Calculated properties

Calculations on the neutral Ge vacancy (V_{Ge}) in monoclinic PdNi3GeSi3 (Pm, No. 6) (32 atoms/cell) with r²SCAN+SOC yield an electronic density of states near the Fermi level (within about 0.4 eV) of 0.289 states/eV per atom.
Calculations on O substituting for N (site 3 of 6) in TaW2N3 (P3m1) (1 in 24) with LDA (remark: doubtful: it includes the strain energy of another functional's geometry) yield a ΔE_sub of -1.17 eV.
Calculations on vanadium on the Mo site (next to 6 Se) in trigonal NbMo3Se4Te4 (P3m1, No. 156) (1 out of 9) with MACE-MPA-0 (machine-learned potential) (remark: doubtful: it includes the strain energy of another functional's geometry) yield a ΔE_sub of 0.09 eV.
With r2SCAN, we obtain for trigonal WMo2AlN4(11-20) surface (P3m1, No. 156) (4.4-Å-thick slab) an avg. NN distance r_NN of 1.936 Å, a film thickness (nucleus to nucleus) of 3.536 Å and a shortest interatomic distance d_min of 1.818 Å.